{"formula": "CaAg4Zn2", "sg": "I4/mmm", "case": "(101) surface, 12.5 Å film", "xc": "HSE06 hybrid DFT", "work function [eV]": 4.06}
{"formula": "SrScPt2In", "sg": "I-4m2", "case": "Mg substituting for In, 1 in 5", "xc": "r2SCAN meta-GGA", "substitution energy [eV]": 0.17}
{"formula": "Ti3Rh2In3", "sg": "P-62m", "case": "neutral Vac_In center, 24-site supercell", "xc": "r2SCAN meta-GGA", "density of states within about 0.4 eV of the Fermi level [states/eV per atom]": 0.681}
{"formula": "TiRhCoSn", "sg": "F-43m", "xc": "DFT-LDA", "remark": "not the ground state", "net magnetic moment [μB per atom]": 0.30}
{"formula": "W2Mo3", "sg": "I4/mmm", "case": "(110) surface, 4.4 Å film", "xc": "EAM (force field)", "surface energy [J/m²]": 2.33}
{"formula": "Ca2Ni4InSb3", "sg": "P-4m2", "case": "neutral Sb_Ni center (site 2 of 3), vs. pure elements, 30 atoms/cell", "xc": "MACE-MPA-0 (machine-learned potential)", "formation energy [eV]": 1.69}
{"formula": "Mg2CdSc6In3", "sg": "C2/m", "xc": "BEEF-vdW", "density of states within about 0.4 eV of the Fermi level [states/eV per atom]": 0.935}
{"formula": "FePSe", "sg": "P2_1/c", "case": "Pb_P center, substitution level 1/12", "xc": "HSE06 hybrid DFT", "remark": "doubtful: it includes the strain energy of another functional's geometry", "substitution energy [eV]": 3.03}
{"formula": "BaPdNiZn", "sg": "R3m", "xc": "r2SCAN+rVV10", "density of states within about 0.2 eV of the Fermi level [states/eV per atom]": 0.511, "mean Fermi velocity [10⁵ m/s]": 5.472}
{"formula": "Pt4I3Br9", "sg": "P1", "xc": "PET-OMat-S+D3(BJ) (machine-learned potential)", "shear modulus (Hill average) [GPa]": 14.01, "Young's modulus (Hill average) [GPa]": 35.13, "highest zone-centre vibration of the computed cell [cm⁻¹]": 223.2, "energy of mixing from PtI3 and PtBr3 in the C2/c structure [meV/atom]": -12.53, "Poisson's ratio (Hill average)": 0.254, "longitudinal speed of sound in a polycrystal [km/s]": 2.474}
{"formula": "MgHfZrZn", "sg": "P4mm", "case": "Ta_Hf center, substitution level 1/8", "xc": "r2SCAN+SOC", "density of states within about 0.4 eV of the Fermi level [states/eV per atom]": 0.683}
{"formula": "TiOsRuSi", "sg": "F-43m", "case": "Ga_Si center, substitution level 1/8", "xc": "WC", "calculated gap between filled and empty levels [eV]": 0.000}
{"formula": "Ga2SnTe(110) slab", "sg": "I-42d", "case": "thickness t = 6.5 Å", "xc": "PET-OMat-S (machine-learned potential)", "surface energy [J/m²]": 0.37}
{"formula": "TaNb5AsP5", "sg": "P1", "case": "neutral As-on-Ta antisite, 48-atom cell, from the pure elements", "xc": "HSE06 hybrid DFT", "formation energy [eV]": 5.07}
{"formula": "Mg2RhIn3", "sg": "Pmma", "case": "neutral Mg-on-Rh antisite, 24-atom cell, from the pure elements", "xc": "HSE06 hybrid DFT", "remark": "doubtful: it includes the strain energy of another functional's geometry", "formation energy [eV]": 2.58}
{"formula": "Cs3AuO", "sg": "P63/mmc", "case": "(10-10) surface, 6.7 Å film", "xc": "r2SCAN meta-GGA", "surface energy [J/m²]": 0.10}
{"formula": "TiTaMo2", "sg": "Cmcm", "xc": "HSE06 hybrid DFT", "remark": "doubtful: it includes the strain energy of another functional's geometry", "formation energy [eV per atom]": -0.06}
{"formula": "ZrW2MoSe7S", "sg": "Pm", "xc": "HSE06+D3(BJ)", "remark": "doubtful: it includes the strain energy of another functional's geometry", "energy of mixing from ZrW2MoS8 and ZrW2MoSe8 in the Pmm2 structure [meV/atom]": 8.413}
{"formula": "In7GaAs5Sb3", "sg": "R3m", "case": "neutral Sb vacancy (site 1 of 3), 48-atom cell", "xc": "r2SCAN+D4", "remark": "doubtful", "net spin moment of the cell [μB]": 0.317, "largest spin moment on one atom [μB]": 0.038}
{"formula": "W3SnS7Se", "sg": "P3m1", "case": "Bi_S center (site 7 of 7), substitution level 1/21", "xc": "r2SCAN meta-GGA", "remark": "doubtful: it includes the strain energy of another functional's geometry", "substitution energy [eV]": 2.81}
{"formula": "ZrNbSb", "sg": "Fmmm", "xc": "r2SCAN+SOC", "volume [Å³ per atom]": 21.2}
{"formula": "SmRh2B2C", "sg": "I4/mmm", "xc": "BEEF-vdW", "density of states within about 0.2 eV of the Fermi level [states/eV per atom]": 1.163, "spin polarisation near the Fermi level [%]": 66.55, "largest spin moment on one atom [μB]": 5.282}
{"formula": "Ni2Cu13(100) slab", "sg": "P-1", "case": "thickness t = 8.1 Å", "xc": "SOGGA", "remark": "doubtful: it includes the strain energy of another functional's geometry", "surface energy [J/m²]": 2.18}
{"formula": "Ta5Nb3N12", "sg": "Pm", "xc": "HSE06 hybrid DFT", "calculated band gap [eV]": 0.00}